Simulation summary

tetragonal potassium sodium niobate (KNaNb2O6) (No. 123)
functional: HSE
mixing energy relative to KNbO3 and NaNbO3 in the Pm-3m structure: 1.546 meV atom⁻¹